Compound & Case & Theory & Remark & Result \\
\hline
(0001) face of beta-Si$_3$N$_4$ bearing 6.0 NH$_2$ and 6.0 NH species per square nanometre & surface N atom (bonded to H and Si, and to Ge of the adsorbate; accepting an H bond from N; 0.1 Å below the adsorbate-free surface's top heavy atom) beside intact adsorbed GeCl4, coverage 0.67 × 10¹⁴ cm⁻² & PBEsol ΔSCF on r2SCAN+rVV10 geometries & its lab check passed, but had no case like this; a bond of the surface opens & N 1s core ionization energy (relative to the vacuum level of the surface with no adsorbate, calibrated using one experimental peak) 401.40 eV; N 1s relative binding energy (substrate line set to zero) 0.85 eV \\
Ru(0001) with one fcc-bound H atom per top-layer Ru atom & N atom (bonded to 2 C and Zr; one of 3 alike) of intact adsorbed Zr(NMe2)4, coverage 0.99 × 10¹⁴ cm⁻² & r2SCAN ΔSCF on r2SCAN+rVV10 geometries & its lab check passed, but had no case like this; partly dissociated, with a bond stretched by over 18%; a bond of the surface opens; the hole is probably overscreened in this small cell; a charge-transfer final state, so the main line may lie higher & Fermi-referenced N 1s XPS binding energy calibrated to a single measured peak 397.53 eV \\
dried amorphous SiO$_2$ substrate with exposed, strained silicon sites and 1.4 × 10¹⁴ free OH groups per cm² & N atom (in C8H24N4Ta; bonded to 2 C and Ta; accepting an H bond from O; one of 4 alike) of reacted Ta(NMe2)5 (split into C8H24N4Ta (on O) and C2H6N (on Si)), coverage 0.69 × 10¹⁴ cm⁻² & r2SCAN ΔSCF on r2SCAN+rVV10 geometries & its lab check passed, but had no case like this; one small patch, and a learned potential made the glass; the surface is metastable, as it has a lower form; other products may be lower & N 1s core ionization energy (relative to the vacuum level of the surface with no adsorbate, calibrated using one experimental peak) 403.48 eV \\
bare monoclinic HfO2(-111) & N atom (in C4H12NSi; bonded to H, C and Si, and to Hf of the surface) of reacted SiH2(NHtBu)2 (split into C4H12NSi (on Hf and O) and C4H10N (on Hf)), coverage 0.76 per nm² & PBEsol ΔSCF on r2SCAN+rVV10 geometries & its lab check passed, but had no case like this; other products may be lower & N 1s core ionization energy (relative to the vacuum level of the surface with no adsorbate, calibrated using one experimental peak) 404.65 eV \\
TiN(111), with a full layer of O in the places of the next N, and H on one O in three & N atom (bonded to 2 H, and to Ti of the surface) of intact adsorbed NH2, coverage 1.08 per nm² & PBEsol ΔSCF on r2SCAN+rVV10 geometries & its lab check passed, but had no case like this; an idealized termination; at best metastable, as a reacted form is lower; a bond of the surface opens; the hole is probably overscreened in this small cell & Fermi-referenced N 1s XPS binding energy calibrated to a single measured peak 398.82 eV; N 1s relative binding energy (substrate line set to zero) 1.38 eV \\
clean Mo(110) surface & N atom (bonded to 2 C and Hf) of intact adsorbed Hf(NMe2)4, coverage 0.89 × 10¹⁴ cm⁻² & RPBE ΔSCF on r2SCAN+rVV10 geometries & its lab check passed, but had no case like this; the hole is probably overscreened in this small cell; a charge-transfer final state, so the main line may lie higher & Fermi-referenced N 1s XPS binding energy calibrated to a single measured peak 398.29 eV \\
gaseous bis(tert-butylimido)bis(dimethylamido)molybdenum (Mo(NtBu)2(NMe2)2) & N atom (bonded to 2 C and Mo; one of 2 alike), molecule in isolation & HSE06 ΔSCF on r2SCAN+rVV10 geometries & its lab check passed, but lacked some of these elements & N 1s binding energy (referenced to the vacuum level, calibrated to one measured line) 403.12 eV; N 1s core-level shift with respect to N bound to 3 H atoms in gaseous NH$_3$ -2.40 eV \\
hydroxylated (111)-oriented slab of bixbyite Y$_2$O$_3$ with 3.1 bridged OH groups per nm² & N atom (in C6H6N; bonded to H and C, and to Y of the surface) of the adsorbed product of the step OH* + aniline → NHPh* + H2O, coverage 0.52 × 10¹⁴ cm⁻² & HSE06 ΔSCF on r2SCAN+rVV10 geometries & its lab check passed, but had no case like this; the product may have lower forms & N 1s core ionization energy (relative to the vacuum level of the surface with no adsorbate, calibrated using one experimental peak) 401.46 eV \\